First-principles data

Within r2SCAN+D3(BJ), MoSSe in Cm is found to have a lowest zone-centre optic mode frequency (negative when imaginary) of 124.2 cm-1. Within DFT (PBEsol), RuCo2Ag in P3m1 is found to have a lowest zone-centre optic mode frequency (negative when imaginary) of 68.53 cm-1. Within DFT (r2SCAN), Cu2CdSiS2Te2 in C2 (+1% uniaxial strain along [001]) is found to have a lowest zone-centre optic mode frequency (negative when imaginary) of 52.50 cm-1. Within DFT (PBEsol), RuNiZnGa in F-43m is found to have a lowest zone-centre optic mode frequency (negative when imaginary) of 191.5 cm-1, an electron-phonon coupling constant λ of 0.108 and an electronic mean free path at T = 300 K of 22.16 nm. MnRu2Bi in Fm-3m (lattice parameters set to MnRu2Sb values) was studied in DFT (PBEsol), where its lowest zone-centre optic mode frequency (negative when imaginary) equals 189.3 cm-1. Within DFT (PBEsol), Ga3PAsBi in Imm2 is found to have a lowest zone-centre optic mode frequency (negative when imaginary) of 38.49 cm-1, a direction-averaged lattice contribution to the thermal conductivity at 300 K of 8.652 W m-1 K-1 and a lattice thermal conductivity (κxx + κyy + κzz)/3 at 300 K with one isotope per element of 8.730 W m-1 K-1. Within DFT (r2SCAN), TeS in P1 ((001)-plane biaxial strain: -2%) (remark: doubtful: it relaxed to a cell whose proportions differ from the given one's by over 8%) is found to have a lowest zone-centre optic mode frequency (negative when imaginary) of 49.32 cm-1, an ε∞ (isotropic average) of 10.36 and a static refractive index n(0) averaged over directions of 3.219. Na2CdSnBr6 in R3 was studied in DFT (r2SCAN), where its lowest zone-centre optic mode frequency (negative when imaginary) equals 49.00 cm-1, its ε∞ (isotropic average) equals 3.970 and its static refractive index n(0) averaged over directions equals 1.992. Ga3Al2PAs4 in R3m (-2.4% strain along the [11-20] axis, no transverse cell relaxation) was studied in hybrid DFT (HSE06), where its lowest zone-centre optic mode frequency (negative when imaginary) equals 48.44 cm-1. Within r2SCAN+rVV10, GeO in Imm2 (at p = 4 GPa) is found to have a lowest zone-centre optic mode frequency (negative when imaginary) of 133.3 cm-1. Within PET-OMat-S (machine-learned potential), In5PAsSb3 in R3m is found to have a lowest zone-centre optic mode frequency (negative when imaginary) of 24.72 cm-1. Within PET-OMat-S (machine-learned potential), NiPtBr6 in R-3 (remark: not the ground state) is found to have a lowest zone-centre optic mode frequency (negative when imaginary) of 48.22 cm-1. InGa2BSb3P in Cm ((010)-plane biaxial strain: -1%) was studied in DFT (PBEsol), where its lowest zone-centre optic mode frequency (negative when imaginary) equals 22.38 cm-1. Rb2AgAuTe2 in P-6m2 (lattice parameters set to K2AgAuTe2 values) was studied in optB88-vdW, where its lowest zone-centre optic mode frequency (negative when imaginary) equals 37.55 cm-1. Ba2Zn2SiPb in P-6m2 (shear strain of +1.5% between the [1-100] and [11-20] directions) was studied in DFT (r2SCAN), where its lowest zone-centre optic mode frequency (negative when imaginary) equals 45.52 cm-1. Ba2ScO3F in P4/nmm (under uniaxial strain of -0.8% in the [001] direction) was studied in hybrid DFT (HSE06), where its lowest zone-centre optic mode frequency (negative when imaginary) equals 46.62 cm-1. WZ InAs (under uniaxial strain of -1% in the [11-20] direction) was studied in DFT-LDA, where its lowest zone-centre optic mode frequency (negative when imaginary) equals 38.45 cm-1. Within DFT (PBEsol), famatinite-type In0.25Ga0.75N is found to have a lowest zone-centre optic mode frequency (negative when imaginary) of 158.2 cm-1. Within r2SCAN+rVV10, Si2Te in Cmcm (at p = 8 GPa) is found to have a lowest zone-centre optic mode frequency (negative when imaginary) of 14.57 cm-1. Within DFT-LDA, KLiO in P4/nmm is found to have a lowest zone-centre optic mode frequency (negative when imaginary) of 145.1 cm-1. Within PET-OMat-S (machine-learned potential), rutile TaO2 in P42/mnm is found to have a lowest zone-centre optic mode frequency (negative when imaginary) of 78.37 cm-1. Ca2MgNSb in P4/mmm was studied in DFT (r2SCAN), where its lowest zone-centre optic mode frequency (negative when imaginary) equals 77.67 cm-1. Within SevenNet-l3i5+D3(BJ) (machine-learned potential), MgCdZnO3 in R3m is found to have a lowest zone-centre optic mode frequency (negative when imaginary) of 55.33 cm-1. Within PET-MAD-S 1.6 (machine-learned potential), Pb2CdS3 in Immm (+4.5% biaxial (001) strain at constant perpendicular cell length) is found to have a lowest zone-centre optic mode frequency (negative when imaginary) of -83.74 cm-1. Y2ZnAl3 in P63/mmc was studied in PET-OMAD-S (machine-learned potential), where its lowest zone-centre optic mode frequency (negative when imaginary) equals 93.45 cm-1. Within DFT (PBEsol), Mg2AlGa3O8 in R-3m is found to have a lowest zone-centre optic mode frequency (negative when imaginary) of 133.1 cm-1, an ε∞ (isotropic average) of 3.585, a static refractive index n(0) averaged over directions of 1.893 and a linear birefringence (e-ray index minus o-ray index) of -0.029. Within PET-OMat-S (machine-learned potential), CdSiPBi in I212121 (+2.4% strain along the [010] axis, no transverse cell relaxation) is found to have a lowest zone-centre optic mode frequency (negative when imaginary) of 33.63 cm-1. 3R-NbS2 was studied in GFN1-xTB (tight binding) (remark: doubtful: it relaxed to a cell whose proportions differ from the given one's by over 8%), where its lowest zone-centre optic mode frequency (negative when imaginary) equals 155.2 cm-1. Within DFT (r2SCAN), MgCd2HgTe4 in P-42m is found to have a lowest zone-centre optic mode frequency (negative when imaginary) of 24.77 cm-1. Cd3Zn4Se7 in R3m was studied in DFT (r2SCAN), where its lowest zone-centre optic mode frequency (negative when imaginary) equals 21.18 cm-1. Nb4AlC2P in P-6m2 was studied in PET-MAD-S 1.6 (machine-learned potential), where its lowest zone-centre optic mode frequency (negative when imaginary) equals 102.8 cm-1. SrCaHf2O6 in Imm2 was studied in MACE-MPA-0 (machine-learned potential), where its lowest zone-centre optic mode frequency (negative when imaginary) equals 47.80 cm-1.